* InFeCu2S4 in I-42m, No. 121: r²SCAN separation of the two highest valence bands in the VBM spin channel 0.07 eV